Q: What does LDA give for trigonal BaOsSbO6 (P312)?
A: The calculated band gap is 0.00 eV.

Q: What does MS-B86bl give for trigonal Ag8CuBi3 (P3m1)?
A: The volume is 20.8 Å³ per atom.